RuNb [P-6m2], in the NbCu lattice
functional: PBE
density of states within about 0.2 eV of the Fermi energy: 1.261 states/eV per atom
average band velocity magnitude at EF: 4.210 10⁵ m/s